Calculated properties

| Compound | Symmetry | Theory | Result |
|---|---|---|---|
| Ge$_5$Te$_6$ | Pm, no. 6 | HSE06+D3 | energy of formation 0.0 eV per atom |
| Hg3Bi4Sb2 | P-1 | r²SCAN+rVV10 | energy of formation 0.1 eV per atom |
| V$_2$Cd$_3$O$_8$ | C2/m, no. 12 | r²SCAN+U, harmonic | lowest optical phonon at Γ (negative if imaginary) by r2SCAN+U 48 cm⁻¹; highest phonon at Γ without the LO shift by r2SCAN+U 852 cm⁻¹; lowest phonon among the waves that double the cell (negative if imaginary) by r2SCAN+U 49 cm⁻¹; most imaginary phonon (negative, or 0 if there is none) by r2SCAN+U 0 cm⁻¹; top of the phonon spectrum by r2SCAN+U 905 cm⁻¹; mean phonon frequency by r2SCAN+U 350 cm⁻¹ |
| ErCsO$_2$ | P6$_3$/mmc, no. 194 | a thermal average over PBEsol's bands (fitted to HSE06's) | holes' conductivity mass on HSE06's bands 1.523 mₑ |